In4BP3Sb2 in R3m
functional: PET-OMat-S (machine-learned potential)
average volume per atom: 27.0 Å3/atom

monoclinic Mo2 Re1 S8 W1 in Cm, -3% uniaxial strain along [010]
functional: r2SCAN+D3(BJ)
average volume per atom: 17.6 Å3/atom